compound; space group; system; method; remark; result
Ru(dmbd)(CO)3 adsorbed on Ru(10-11); -; dmbd: 2,3-dimethylbutadiene; RPBE//rev-vdW-DF2; "the same calculation in rev-vdW-DF2 missed its lab check; some starts fell apart, so it may be short-lived"; "E_ad (negative = bound) -1.48 eV; reaction energy to form it from solid ruthenium and gaseous CH4, H2O and H2 10.71 eV"
the gas-phase ion-pair formation e⁻ + Ta(SiH3)Cl4 → TaCl4⁺ + SiH3⁻ + e⁻; -; -; r2SCAN-D4//ωB97X-D3(BJ); not checked against measurements; thermodynamic threshold (T = 0 K) 7.58 eV
clean (0001) surface of cobalt; -; "reaction HfCl4 → HfCl3* + Cl* at a full inhibitor layer of ethanol (bound by EtOH → C2H5O* + ½ H2; 5.4 per nm²), in-plane cell area 1.47 nm², pressure of the gas 10 Pa"; transition-state theory on optB88-vdW//r2SCAN+rVV10; "not checked against measurements; from a constrained structure, not a true saddle; the inhibitors move aside, over an unknown barrier; the top may be a constrained point on the way into the layer; with estimated vibrations"; "Arrhenius activation energy of the reaction from the adsorbed state at 250 °C 0.56 eV; lg(k/s⁻¹) for the reaction starting from the adsorbed state, 250 °C 6.7; log10 of the backward rate constant (s⁻¹) at 250 °C 5.5; log10 of the gross forward rate per site in s⁻¹ at 250 °C, not corrected for the reverse reaction -2.1"
gaseous WSF; -; name: fluorosulfidotungsten; ωB97M-V//ωB97X-D3(BJ); -; "contribution of tungsten 5d atomic orbitals to the molecular orbital that loses an electron on vertical ionization 57 %; contribution of tungsten 6s atomic orbitals to the molecular orbital that loses an electron on vertical ionization 26 %; contribution of sulfur 3p atomic orbitals to the molecular orbital that loses an electron on vertical ionization 10 %; fraction of the vertically ionized orbital outside the occupied free-atom shells 4 %; RMS radius of the vertically ionized orbital 1.5 Å"
aqueous-phase [Ge(OH)5]−; -; singlet trigonal-bipyramidal complex; B3LYP-D4/C-PCM with no outer waters; -; "shortest Ge–OH bond length 1.829 Å; greatest germanium–oxygen distance to coordinated OH⁻ 1.911 Å"
GaAl7N8; Cm; Na on Ga's site, an ordered alloy, with the pure elements as reservoirs; rev-vdW-DF2 with HSE06 band edges; not checked against measurements; "defect formation energy at mid-gap 3.82 eV; equilibrium charge state for a mid-gap Fermi level -2 e"
vacancy-compensated Al-doped Pca2₁ HfO2, Al on 6.25% of cation sites and vacancies on 1.56% of O sites; -; film constrained in plane to the (001) net of the polar phase, biaxially strained by -3%, own lowest-energy orientation, alloy modeled by one Hf30Al2O63 SQS; PBEsol; not checked against measurements; energy relative to the polar o-phase (Pca2_1) film -55.3 meV per formula unit
first transition state in the aqueous oxidation of the Si-Si bond of SiH(OH)-Si on an edge of a ten-atom cage cut from silicon and capped with H, as on a (100) face (a cluster model of silicon) by peracetic acid; -; "3 further explicit waters, etchant at 1 mol/L, multistep oxidation; at this point: Si-O forms and 3 H transfers"; B3LYP-D4/C-PCM; -; "Si(central)–Si(leaving) bond length 2.358 Å; unsigned wavenumber of the imaginary mode 471 cm⁻¹; length of the forming Si–O bond 1.951 Å; angle between the forming bond and the leaving-group bond 92 deg"
Rh(CH2CHCCH2)Cp adsorbed on Rh(211); -; -; rev-vdW-DF2; -; "nearest-neighbor distance from adsorbate Rh to surface Rh 2.56 Å; shortest interfacial C–Rh bond, adsorbate C to surface Rh 2.12 Å; shortest interfacial H–Rh bond, adsorbate H to surface Rh 1.96 Å; maximum Rh-C bond length within the adsorbate 2.23 Å; r_max(C–C), adsorbate-internal bonds 1.48 Å; C–H bond length in the adsorbate 1.14 Å"
surface reaction TiNCl3(ads) → TiCl3(ads) + N(ads) on TiN(100) with mixed N/Ti termination; -; -; optB88-vdW//rev-vdW-DF2; this method puts whole depositions too far uphill; Δ_rE for separately adsorbed species 2.57 eV
an O vacancy in amorphous In-Ga oxide (In:Ga = 3:1); -; mean over sites; HSE06; "a learned potential made the glass; not checked against measurements"; lowest one-hop vacancy diffusion barrier, q = +2 0.48 eV
amorphous mixed oxide of indium, gallium and zinc in the atomic proportions 2:2:1; -; "O atom (bonded to 2 In, 1 Ga and 1 Zn; 2.78 Å from the defect) at interstitial H (charge +1; as a hydroxyl; nearest metals Ga at 2.3 Å, Zn at 2.6 Å, Ga at 2.9 Å, In at 3.1 Å and Ga at 3.2 Å)"; LAK on r2SCAN geometries; "such values missed their lab check; a learned potential made the glass; includes a lasting rearrangement of the glass"; ¹⁷O quadrupolar coupling constant C_Q 3.26 MHz
tetragonal Os2Al3; #139; disorder due to antisite defects, long-range order parameter 0.75, where 1 is ordered and 0 random, begun with parallel moments; PBEsol; -; "electronic density of states at the Fermi energy, N(E_F) 0.36 states/(eV atom); energy per atom relative to the perfect crystal 0.166 eV atom⁻¹"
amorphous mixed oxide of indium, gallium and zinc in the atomic proportions 3:1:1; -; Zn atom (bonded to 4 O at 1.95 to 2.13 Å), pristine structure from quench run 1; HSE06 on r2SCAN geometries; "such values missed their lab check; a learned potential made the glass"; ⁶⁷Zn NMR quadrupolar coupling parameter C_Q 25.1 MHz
amorphous InGaZnO4 with a low mass density of 5.24 g cm⁻³; -; "O atom (bonded to 1 In and 3 Zn; 3.42 Å from the defect) at an O vacancy holding one H (charge +1; as H on metal; the missing O was bonded to 2 Ga and 1 Zn; nearest metals Ga at 1.7 Å, Zn at 1.8 Å, Ga at 2.8 Å, Zn at 3.4 Å and Ga at 3.7 Å)"; r²SCAN; "such values missed their lab check; a learned potential made the glass; the structure isn't a minimum in HSE06; includes a lasting rearrangement of the glass"; "¹⁷O quadrupolar coupling constant C_Q 1.57 MHz; quadrupolar asymmetry 0.76"
AlN (aluminum nitride); -; As_Al, energetically preferred configuration in each charge state; DD-r2SCAN; not checked against measurements; "(+2/0) transition level above the valence band 3.85 eV; shift per unit pressure of the (+2/0) defect level measured from the valence band edge, E_T − E_V 20 meV/GPa; d[E_C − ε(+2/0)]/dP 23 meV/GPa"
non-crystalline HfO2 with 6.7 surface OH groups per square nanometer; -; "reaction O-H* + Hf(NMe2)4 → O-Hf(NMe2)3* + HNMe2 (Hf(NMe2)4 = tetrakis(dimethylamido)hafnium) at a full inhibitor layer of 1,2,4-triazole (bound by triazole + OH* → C2H2N3* + H2O; 4.2 per nm²), less one molecule per cell,, A = 1.19 nm² per cell"; r2SCAN+rVV10; "not checked against measurements; one patch of a glass that a learned potential made; the top may be a constrained point on the way into the layer"; "E_TS relative to the separated reactants -0.74 eV; shift of the transition-state energy by the inhibitor, inhibited less uninhibited surface, each at its best site 1.31 eV"
Rh atom inserted into amorphous Si3N4; -; in the +2 charge state, mean over the most stable site of each cell; r²SCAN; "a learned potential made the glass; the guest binds to a flaw of the glass in some cells"; "net Bader charge of Rh 0.57 e; total magnetic moment 1 μB"
Mo self-diffusion along the Σ3 (112)[1-10] symmetric tilt grain boundary in bcc Mo; -; -; PBEsol; "the same calculation in r2SCAN missed its lab check; may depend on the cell's width"; activation energy in the easiest direction minus the bulk value -0.49 eV
amorphous Si44N62H26 (a model of SiN:H at 20 at.% H concentration); -; one Kr atom, TS, bottleneck of a single cell, ring of 7 Si + 7 N, center 1.42 Å from nearest unperturbed host atom, min. contact Kr–H 2.19 Å; r2SCAN+rVV10; "the glass is a bond-switching model; bonds of the glass change"; "net Bader charge of the krypton atom -0.01 e; maximum atomic displacement of the glass 2.29 Å; glass deformation energy E_def 2.35 eV; locked-in strain energy following removal of the guest species 0.22 eV"
gaseous Sc(N(CH3)2)Br2; -; -; ωB97X-D3(BJ); -; electric dipole moment 3.68 D
amorphous mixed oxide of indium, gallium and zinc in the atomic proportions 4:2:3; -; "O atom (bonded to 4 In; 3.98 Å from the defect) at an O vacancy holding one H (charge -1; as H on metal; the missing O was bonded to 2 In and 1 Zn; nearest metals In at 1.7 Å, In at 2.1 Å, Zn at 2.1 Å, In at 3.4 Å and In at 3.5 Å)"; HSE06 on r2SCAN geometries; "such values missed their lab check; a learned potential made the glass; metals trap two of the electrons, and in HSE06 such forms are almost never as stable as charge +1; the sign means little, as η is near 1"; ¹⁷O quadrupolar coupling constant C_Q 3.40 MHz
cubic NiAl (nickel monoaluminide); #221; Pd_Ni; r²SCAN; not checked against measurements; "formation energy relative to the most stable Pd site in the extreme Ni-rich limit, where a native defect has zero formation energy 0.09 eV; formation energy relative to the most stable Pd site in the extreme Al-rich limit, where a native defect has zero formation energy 0.00 eV; E_f − E_f,min for Pd sites at mid-range chemical potentials 0.00 eV"
gas-phase ion-pair formation e⁻ + Co(MeCp)(CO)2 → Co(CO)2⁺ + MeCp⁻ + e⁻; -; -; B2GP-PLYP-D3(BJ)//ωB97X-D3(BJ); not checked against measurements; thermodynamic threshold (T = 0 K) 9.95 eV